Calculations on monoclinic Al2Ga3Sb2As3 (Cm) with PET-OMAD-S (machine-learned potential) yield a volume of 25.0 Å³/atom. Calculations on monoclinic K3Sc3Se2STe3 (Cm) (+0.8% uniaxial strain parallel to [100]) with r2SCAN yield a static dielectric constant of 14.4. With PET-OMat-S (machine-learned potential), we obtain for rhombohedral Ba2PCl (R-3m) a lowest optical phonon at the zone centre (negative if imaginary) of 69.11 cm⁻¹, a mean lattice thermal conductivity at 300 K of 1.332 W/(m K), a lattice thermal conductivity across the c axis at 300 K of 1.724 W/(m K), a lattice thermal conductivity along the c axis at 300 K of 0.546 W/(m K) and a mean lattice thermal conductivity at 300 K with a single isotope of each element of 1.336 W/(m K). Calculations on tetragonal CsLiZnSe2 (I-4m2) with HLE16 yield a theoretical band gap of 3.08 eV.